{"compound": "Ca₄NiO₆ (calcium nickel oxide)", "space_group": "R3̄c", "system": "Pd_{Ni}, 1 in 4", "method": "HSE06", "calculated largest gap near EF [eV]": 3.021, "calculated ε(lowest unoccupied) − ε(highest occupied) [eV]": 3.021}